formula	space group	system	functional	remark	computed Eg [eV]	measured
ordered In₀.₅Ga₀.₅S₀.₅Se₀.₅	R3m, No. 160	nanosheet, 3-layer-thick film	HSE06@PBE	-	1.6	-
rock-salt NbC	Fm-3m	(001) surface, 11.1 Å film	DFT (r2SCAN)	-	0.0	bulk NbC (NaCl type, Fm-3m): band gap = 0 eV (a metal, no gap)
ordered Hf₀.₇₅Ti₀.₂₅O₂(0 0 1) slab	Immm, No. 71	10.0 Å thin film	HSEsol	-	3.1	-
GaAl₂As₃(112̄0) slab	P3m1, No. 156	6.0 Å thin film	HSE06@PBE	-	0.8	-
Nb2O5	Pmmn	(010) surface, 19.3 Å film	HSE06@PBE	-	3.0	bulk Nb2O5 (amorphous): band gap = 3.4 eV
Sc₂Ta₂GaAs(1 1 0) slab	F222, No. 22	11.4 Å thin film	DFT-PBE	-	0.0	-
NaLaTe₂(101̄0) slab	R3̄m, No. 166	4.0 Å thin film	HSE06@PBE	-	1.7	-
KAlF4	I-4m2	(100) surface, 7.3 Å film	HSE06@PBE	-	8.6	-
Co	-	(110)-cut slab, thickness ≈ 9 Å	DFT (LDA)	-	0.0	-
ordered Cd₀.₅Zn₀.₅Te	-	(110)-cut slab, ~9 Å thick, outermost Te replaced by Se	revPBE	-	1.4	-
In8SbPAs6	Cm	-	r2SCAN+rVV10	-	0.0	-
CaCdZn₂Br₈	P1̄, No. 2	-	hybrid DFT (HSE06)	-	4.1	-
GeBiSbS₄	R3m, No. 160	-	rev-vdW-DF2	-	0.5	-
MgSn2Pb2Se3Te2	Cm	-	DFT-PBEsol	-	0.3	-
Cs₄As₃Cl₃	Cm, No. 8	-	DFT (r2SCAN)	-	0.6	-
Pb₃STe₂(1 0 0) slab	I4/mmm, No. 139	11.1 Å thin film	PW91	doubtful: the gap is so narrow that the bands may be crossed or inverted	0.1	-